Calculated properties

formula  space group  system  method  remark  photon energy at α = 1 × 10⁴ cm⁻¹ [eV]
tetragonal Cs8Mg32Sb3As21  P4/mmm  gap: HSE06, wavelength: 589, thickness: 500  r²SCAN with independent particles and HSE06's gap, where absorption reaches 1 per μm  by direct transitions alone, 0.44 eV above the indirect gap  2.00